First-principles data

| Formula | Space group | Functional | Bulk modulus [GPa] |
|---|---|---|---|
| A15 Mo3Pt | Pm-3n, cubic | GAM | 254 |
| monoclinic As5 La6 P1 | C2/m, monoclinic | SevenNet-l3i5 (machine-learned potential) | 67 |